Relaxed structures from a DFT study of Zn on Al's site at the As core of the 90° Shockley partial in AlAs (F-43m)

They can include metastable forms and reference structures, such as a clean host or a free molecule. Learned potentials proposed many of the starting structures, and made any amorphous part.

The defect in the dipole's cell (Al287As288Zn, net moment 1 μB), relaxed in r2SCAN:
576
Lattice="19.6482 -19.728 0.0167 22.0094 19.728 -0.0284 0 0 16.0645" pbc="T T T"
Al 18.005 -12.735 0.008
As 10.991 -10.265 0.02
As 17.979 -10.27 0.006
Al 20.301 -9.45 0.004
As 20.34 -6.987 0.005
As 27.232 -6.999 0.003
Al 22.66 -6.16 0.002
Al 29.542 -6.204 0.024
Al 8.612 -6.132 0.016
As 36.274 -3.797 -0.007
As 8.521 -3.672 0.016
As 22.79 -3.697 -0.001
As 29.615 -3.745 0.024
Al 3.815 -2.866 0.008
Al 18.211 -2.873 0.001
Al 25.115 -2.863 -0.005
As 18.572 -0.428 -0.003
Al 1.107 0.418 0.007
Al 7.932 0.419 0.049
As 35.474 2.834 0.012
As 21.198 2.874 -0.005
Al 23.534 3.71 -0.004
Al 16.689 3.757 -0.002
As 30.653 6.12 0.032
As 16.753 6.197 0.007
As 23.64 6.17 -0.001
Al 19.053 7.002 0.001
Al 25.973 6.983 0.006
Al 32.989 6.971 0.004
As 12.156 9.426 -0.009
As 19.068 9.453 0.007
As 26.002 9.45 0
Al 14.457 10.225 0.031
Al 21.369 10.282 -0.003
Al 28.33 10.276 0.011
As 21.325 12.742 -0.008
As 28.301 12.744 -0.007
Al 16.718 13.486 -0.003
Al 23.632 13.566 -0.012
As 23.514 16.027 -0.025
Al 18.878 16.831 -0.024
As 3.452 -0.416 0.061
Al 30.663 3.63 0.122
As 14.427 12.669 0.079
Al 31.932 -2.976 0.232
Al 13.988 0.622 0.229
As 32.453 -0.585 0.769
Al 11.632 0.617 1.394
As 34.773 -0.62 1.731
As 12.256 -3.583 1.864
As 28.866 -0.492 1.947
Al 24.377 0.422 1.937
As 10.97 2.942 1.924
As 16.978 -16.845 2.009
Al 19.288 -16.016 2.014
As 19.174 -13.558 2.013
As 26.066 -13.523 1.992
Al 14.479 -12.757 2.017
Al 21.484 -12.736 2.012
As 14.48 -10.274 2.013
As 21.451 -10.278 2.01
As 28.338 -10.273 1.998
Al 30.653 -9.515 2.011
Al 9.829 -9.406 2.033
Al 16.814 -9.448 2.016
Al 23.757 -9.449 2.01
As 30.643 -7.085 2.018
As 16.858 -6.977 2.02
As 23.787 -6.994 2.008
As 9.841 -6.91 2.022
Al 19.196 -6.162 2.014
Al 26.096 -6.185 2.007
Al 12.191 -6.071 1.955
As 5.031 -3.673 2.024
As 19.33 -3.698 2.019
As 26.191 -3.73 2
Al 35.137 -3.042 2.016
Al 21.672 -2.861 2.005
Al 28.492 -2.911 2.012
Al 14.695 -2.828 1.987
As 22.019 -0.411 1.987
Al 17.53 0.417 2.027
Al 39.32 0.43 1.967
As 4.229 2.871 1.998
As 17.766 2.873 2.007
As 24.702 2.874 1.992
Al 34.168 3.595 2.018
Al 20.075 3.706 2.007
Al 27.078 3.671 2.003
Al 6.487 3.761 1.963
Al 13.237 3.806 1.977
As 27.147 6.145 2.008
As 34.16 6.096 1.999
As 13.297 6.236 2.007
As 20.18 6.164 2.009
Al 8.713 7.018 1.958
Al 15.608 6.992 2.015
Al 22.493 6.998 2.008
Al 29.495 6.957 2.049
As 15.614 9.433 2.032
As 29.516 9.447 2.02
As 22.524 9.46 2.007
Al 17.91 10.256 2.015
Al 24.842 10.286 2.007
As 17.867 12.708 2.016
As 24.811 12.753 1.999
Al 20.156 13.549 2.001
Al 27.132 13.589 2.003
As 20.037 16.008 1.985
Al 22.324 16.849 1.981
As 21.998 19.305 1.98
Al 32.929 -6.285 2.127
Al 7.356 -2.803 2.057
As 15.238 -0.422 2.065
Al 4.64 0.427 2.051
As 31.793 2.785 2.141
As 7.025 -0.351 2.176
As 32.876 -3.855 2.278
Zn 31.076 0.437 2.517
As 11.797 -0.397 3.706
Al 11.191 -2.777 3.932
As 38.11 -0.422 3.916
Al 27.72 0.397 3.877
Al 35.716 0.411 3.863
As 20.445 -16.852 4.021
Al 22.742 -16.021 4.024
As 15.678 -13.568 4.019
As 22.63 -13.566 4.02
Al 18.003 -12.742 4.02
Al 24.926 -12.738 4.015
As 10.992 -10.276 4.034
As 17.98 -10.279 4.019
As 24.885 -10.29 4.016
Al 20.302 -9.456 4.018
Al 27.188 -9.49 4.009
Al 13.316 -9.406 4.013
As 27.185 -7.054 4.016
As 20.343 -6.995 4.017
As 13.338 -6.913 3.995
Al 29.5 -6.327 4.024
Al 22.66 -6.163 4.015
Al 15.698 -6.127 4.025
Al 8.683 -6.02 4.033
As 29.482 -3.915 4.005
As 36.281 -3.772 4.044
As 15.8 -3.657 4.035
As 22.786 -3.704 4.011
As 8.712 -3.5 4.036
Al 3.793 -2.876 4.022
Al 18.186 -2.857 4.022
Al 25.106 -2.877 4.003
As 3.454 -0.422 4.017
As 25.401 -0.424 3.981
Al 1.126 0.423 3.997
Al 20.914 0.421 4.022
As 28.228 2.829 4.028
As 14.327 2.873 3.968
As 21.21 2.874 4.011
As 35.449 2.858 3.997
As 7.571 3.015 3.996
Al 16.629 3.694 4.008
Al 23.546 3.706 4.002
Al 37.786 3.695 3.982
Al 9.868 3.799 3.954
As 16.725 6.15 4.021
As 9.859 6.237 3.961
As 23.652 6.172 4.01
Al 12.157 7.024 4.009
Al 19.03 6.974 4.015
Al 25.985 6.995 4.012
Al 32.989 6.957 4.012
As 19.056 9.43 4.018
As 12.151 9.457 4.018
As 26.025 9.471 4.011
Al 14.465 10.213 4.046
Al 21.358 10.269 4.014
Al 28.356 10.315 4.02
As 21.316 12.729 4.008
As 28.36 12.805 4.006
Al 16.719 13.502 4.032
Al 23.622 13.557 4.004
As 23.499 16.016 3.991
Al 18.875 16.854 3.983
As 18.564 -0.412 4.072
Al 14.092 0.409 4.05
Al 30.649 3.612 4.116
As 30.65 6.107 4.082
As 14.446 12.646 4.088
Al 31.682 -3.009 4.288
Al 8.035 0.619 4.252
As 31.162 -0.614 4.824
Al 10.379 0.615 5.404
As 28.863 -0.622 5.791
As 34.796 -0.481 5.918
Al 39.297 0.419 5.929
As 10.98 2.945 5.94
As 16.958 -16.853 6.02
Al 19.277 -16.026 6.027
As 19.166 -13.566 6.03
As 26.065 -13.522 6.036
Al 14.51 -12.728 6.027
Al 21.478 -12.744 6.03
As 14.492 -10.255 6.018
As 21.443 -10.285 6.029
As 28.339 -10.273 6.019
Al 23.75 -9.458 6.022
Al 30.649 -9.498 6.044
Al 9.829 -9.41 6.04
Al 16.825 -9.443 6.025
As 16.868 -6.978 6.021
As 23.773 -7.006 6.025
As 9.841 -6.914 6.038
Al 19.203 -6.162 6.024
Al 26.084 -6.213 6.025
Al 12.188 -6.071 6.022
As 26.153 -3.765 6.024
As 5.011 -3.701 6.022
As 19.337 -3.703 6.021
As 12.248 -3.579 6.024
Al 28.462 -3.035 6.005
Al 21.678 -2.866 6.021
Al 35.118 -2.943 6.033
Al 7.326 -2.824 6.027
As 22.026 -0.418 6.026
Al 24.353 0.436 6.002
As 4.222 2.879 6.021
As 17.746 2.866 6.02
As 24.684 2.885 6.018
Al 13.268 3.74 5.979
Al 20.066 3.695 6.016
Al 27.047 3.695 6.006
Al 34.272 3.686 6.043
Al 6.49 3.76 6.031
As 13.292 6.186 6.003
As 20.175 6.156 6.022
As 27.136 6.163 6.027
As 34.196 6.156 6.021
Al 8.716 7.013 5.982
Al 15.597 6.977 6.03
Al 22.49 6.988 6.017
As 22.52 9.451 6.02
As 29.51 9.463 6.035
Al 17.91 10.24 6.027
Al 24.839 10.274 6.018
As 17.877 12.689 6.027
As 24.803 12.738 6.011
Al 20.158 13.553 6.014
Al 27.122 13.568 6.009
As 20.038 16.016 5.994
Al 22.325 16.856 5.996
As 22.007 19.315 5.97
As 30.641 -7.063 6.052
Al 32.944 -6.298 6.111
Al 14.662 -2.805 6.063
As 6.781 -0.414 6.103
Al 4.493 0.423 6.055
Al 17.384 0.421 6.071
Al 29.479 6.981 6.06
As 15.61 9.421 6.052
As 32.906 -3.866 6.194
As 14.993 -0.356 6.184
As 31.945 2.827 6.167
Al 32.568 0.434 6.491
As 10.229 -0.412 7.709
Al 10.843 -2.804 7.941
Al 27.94 0.41 7.908
Al 35.955 0.393 7.877
As 20.437 -16.854 8.037
Al 22.733 -16.021 8.042
As 15.68 -13.56 8.04
As 22.634 -13.56 8.038
Al 18.005 -12.736 8.04
Al 24.922 -12.698 8.031
As 17.978 -10.271 8.038
As 24.899 -10.251 8.032
Al 20.301 -9.451 8.037
Al 27.21 -9.452 8.026
Al 13.323 -9.434 8.031
As 13.366 -6.957 8.009
As 20.34 -6.988 8.037
As 27.231 -7 8.034
Al 15.717 -6.154 8.032
Al 22.661 -6.16 8.035
Al 8.612 -6.133 8.048
As 36.275 -3.797 8.022
As 8.521 -3.672 8.049
As 15.848 -3.694 8.03
As 22.79 -3.697 8.033
As 29.606 -3.747 8.05
Al 3.815 -2.866 8.039
Al 18.211 -2.873 8.034
Al 25.116 -2.863 8.024
As 18.572 -0.429 8.03
As 25.55 -0.417 7.958
As 38.265 -0.435 7.97
Al 1.107 0.418 8.036
Al 20.896 0.424 8.017
As 35.475 2.829 8.037
As 7.63 2.885 8.012
As 21.198 2.875 8.027
As 28.245 2.854 8.003
As 14.394 3.019 8.017
Al 23.533 3.711 8.024
Al 37.797 3.704 8.014
Al 9.881 3.778 7.954
Al 16.689 3.757 8.03
As 9.856 6.216 7.985
As 16.753 6.197 8.038
As 23.638 6.171 8.031
Al 12.162 6.99 8.012
Al 19.053 7.002 8.032
Al 25.971 6.983 8.035
Al 32.989 6.964 8.032
As 12.156 9.425 8.022
As 26.002 9.45 8.032
As 19.068 9.452 8.038
Al 21.369 10.282 8.028
Al 28.329 10.276 8.043
As 21.325 12.742 8.023
As 28.3 12.744 8.026
Al 16.72 13.484 8.029
Al 23.632 13.566 8.019
As 23.514 16.026 8.005
Al 18.881 16.829 8.007
As 10.989 -10.271 8.053
Al 29.541 -6.211 8.055
As 3.452 -0.417 8.092
Al 7.932 0.419 8.08
Al 30.641 3.626 8.121
As 30.651 6.113 8.068
Al 14.459 10.219 8.062
As 14.431 12.662 8.108
Al 31.926 -3.017 8.259
Al 13.988 0.622 8.261
As 32.485 -0.612 8.787
Al 11.631 0.617 9.426
As 34.787 -0.619 9.784
As 12.255 -3.584 9.897
As 16.981 -16.844 10.041
Al 19.291 -16.015 10.046
As 19.175 -13.558 10.046
As 26.067 -13.523 10.024
Al 14.477 -12.767 10.05
Al 21.485 -12.735 10.044
As 14.475 -10.282 10.045
As 21.452 -10.276 10.042
As 28.338 -10.274 10.03
Al 16.812 -9.452 10.048
Al 30.654 -9.519 10.043
Al 23.759 -9.447 10.043
As 30.644 -7.088 10.049
As 23.79 -6.99 10.041
Al 19.195 -6.163 10.047
Al 26.101 -6.182 10.039
Al 12.19 -6.073 9.987
As 26.198 -3.721 10.034
Al 21.672 -2.862 10.038
Al 14.694 -2.829 10.019
As 28.849 -0.474 9.976
As 22.017 -0.411 10.021
Al 24.372 0.427 9.969
Al 39.325 0.431 9.995
As 4.229 2.871 10.03
As 10.97 2.942 9.956
As 17.765 2.873 10.039
As 24.697 2.877 10.025
Al 34.196 3.578 10.05
Al 20.075 3.706 10.039
Al 27.069 3.675 10.034
Al 6.488 3.761 9.995
Al 13.237 3.806 10.009
As 27.143 6.147 10.041
As 34.149 6.079 10.033
As 13.297 6.236 10.039
As 20.18 6.164 10.041
Al 8.713 7.017 9.991
Al 15.608 6.99 10.048
Al 22.491 6.998 10.04
As 22.523 9.461 10.039
Al 17.911 10.254 10.047
Al 24.841 10.286 10.039
As 17.869 12.707 10.047
As 24.811 12.752 10.031
Al 20.158 13.548 10.033
Al 27.131 13.589 10.035
As 20.04 16.006 10.016
Al 22.326 16.848 10.012
As 22.001 19.304 10.01
Al 9.828 -9.409 10.065
As 16.856 -6.98 10.053
As 9.841 -6.913 10.054
As 5.031 -3.673 10.056
As 19.33 -3.699 10.052
Al 35.15 -3.051 10.051
Al 28.508 -2.932 10.05
Al 7.356 -2.803 10.089
As 15.237 -0.422 10.097
Al 4.641 0.427 10.082
Al 17.528 0.418 10.059
Al 29.49 6.955 10.081
As 15.615 9.431 10.065
As 29.515 9.445 10.052
Al 32.935 -6.305 10.157
As 7.025 -0.351 10.208
As 31.764 2.78 10.184
As 32.89 -3.872 10.299
Al 31.082 0.406 10.518
As 11.796 -0.397 11.738
As 38.126 -0.424 11.947
Al 27.708 0.411 11.939
Al 35.744 0.414 11.915
Al 24.927 -12.738 12.047
As 24.886 -10.288 12.048
Al 27.189 -9.49 12.042
Al 13.316 -9.409 12.046
As 27.187 -7.053 12.048
As 20.344 -6.994 12.05
As 13.337 -6.916 12.026
Al 22.662 -6.162 12.048
As 29.491 -3.919 12.044
As 22.788 -3.703 12.044
Al 25.11 -2.878 12.04
Al 11.191 -2.778 11.964
As 3.455 -0.422 12.049
As 25.4 -0.422 12.01
Al 1.129 0.424 12.028
As 14.327 2.873 12
As 21.209 2.875 12.044
As 35.455 2.857 12.037
As 7.571 3.015 12.029
Al 16.629 3.694 12.041
Al 23.544 3.709 12.037
Al 37.794 3.697 12.015
Al 9.868 3.798 11.987
As 9.86 6.237 11.994
As 23.651 6.174 12.043
Al 12.158 7.023 12.041
Al 19.03 6.974 12.048
Al 25.983 6.995 12.047
As 26.024 9.471 12.044
Al 21.358 10.269 12.047
As 21.317 12.729 12.041
As 28.359 12.805 12.038
Al 23.622 13.556 12.036
As 23.5 16.016 12.023
Al 18.881 16.85 12.016
As 20.446 -16.851 12.053
Al 22.743 -16.02 12.056
As 15.678 -13.567 12.053
As 22.631 -13.566 12.052
Al 18.004 -12.742 12.052
As 10.992 -10.279 12.066
As 17.981 -10.278 12.051
Al 20.303 -9.456 12.05
Al 29.503 -6.335 12.058
Al 15.697 -6.128 12.058
Al 8.683 -6.02 12.065
As 36.286 -3.775 12.081
As 15.799 -3.658 12.067
As 8.712 -3.5 12.068
Al 3.794 -2.876 12.055
Al 18.184 -2.857 12.055
As 18.561 -0.412 12.103
Al 14.091 0.409 12.083
Al 20.91 0.423 12.055
As 28.217 2.837 12.066
As 16.724 6.15 12.054
As 30.649 6.106 12.113
Al 32.991 6.953 12.05
As 19.056 9.43 12.051
As 12.151 9.456 12.05
Al 14.467 10.21 12.08
Al 28.354 10.316 12.051
As 14.449 12.642 12.124
Al 16.723 13.499 12.064
Al 30.632 3.619 12.19
Al 31.704 -3.042 12.306
Al 8.035 0.619 12.284
As 31.191 -0.624 12.843
Al 10.379 0.615 13.437
As 28.878 -0.617 13.823
As 34.813 -0.482 13.949
Al 28.474 -3.038 14.048
Al 24.349 0.438 14.037
Al 39.305 0.421 13.965
As 10.98 2.945 13.973
Al 13.268 3.74 14.012
Al 20.066 3.695 14.049
As 13.292 6.186 14.036
Al 8.716 7.014 14.014
As 24.802 12.738 14.043
Al 20.158 13.553 14.047
Al 27.122 13.568 14.041
As 20.039 16.015 14.029
Al 22.326 16.855 14.029
As 22.012 19.315 14.002
As 16.961 -16.852 14.054
Al 19.278 -16.025 14.059
As 19.167 -13.565 14.063
As 26.066 -13.522 14.068
Al 14.51 -12.728 14.062
Al 21.479 -12.743 14.062
As 14.492 -10.255 14.051
As 21.445 -10.284 14.061
As 28.34 -10.273 14.051
Al 23.751 -9.457 14.055
Al 30.649 -9.498 14.077
Al 9.829 -9.409 14.073
Al 16.825 -9.443 14.058
As 30.642 -7.064 14.087
As 16.868 -6.978 14.053
As 23.776 -7.004 14.058
As 9.841 -6.914 14.069
Al 32.943 -6.294 14.143
Al 19.203 -6.162 14.056
Al 26.087 -6.211 14.059
Al 12.188 -6.071 14.054
As 26.161 -3.761 14.057
As 5.01 -3.701 14.054
As 19.337 -3.703 14.052
As 12.248 -3.579 14.056
Al 21.677 -2.866 14.053
Al 35.121 -2.943 14.069
Al 7.326 -2.824 14.06
Al 14.662 -2.805 14.096
As 6.781 -0.414 14.136
As 22.024 -0.418 14.056
Al 4.493 0.423 14.088
Al 17.383 0.421 14.104
As 4.222 2.879 14.054
As 17.745 2.866 14.052
As 24.683 2.886 14.052
Al 27.045 3.695 14.062
Al 34.272 3.686 14.084
Al 6.49 3.761 14.063
As 20.175 6.157 14.055
As 27.136 6.163 14.061
As 34.197 6.156 14.057
Al 15.597 6.978 14.063
Al 22.49 6.988 14.051
Al 29.479 6.983 14.097
As 15.61 9.422 14.087
As 22.52 9.451 14.053
As 29.51 9.464 14.065
Al 17.91 10.239 14.06
Al 24.839 10.274 14.051
As 17.877 12.688 14.061
As 32.907 -3.861 14.234
As 14.992 -0.355 14.217
As 31.945 2.823 14.207
Al 32.597 0.434 14.553
As 10.228 -0.412 15.742
Al 35.96 0.396 15.916
As 13.367 -6.955 16.041
Al 10.843 -2.803 15.974
As 25.549 -0.419 15.981
As 38.27 -0.433 16.001
Al 20.897 0.423 16.049
Al 27.947 0.404 15.985
As 7.63 2.885 16.045
As 28.259 2.852 16.041
As 14.394 3.019 16.05
Al 37.793 3.705 16.047
Al 9.881 3.778 15.987
As 9.856 6.217 16.017
Al 12.162 6.991 16.045
As 20.437 -16.854 16.07
Al 22.733 -16.021 16.074
As 15.682 -13.558 16.073
As 22.634 -13.56 16.07
Al 24.922 -12.698 16.063
As 24.899 -10.251 16.064
Al 27.21 -9.45 16.059
Al 13.325 -9.431 16.064
Al 15.717 -6.152 16.064
As 15.849 -3.693 16.062
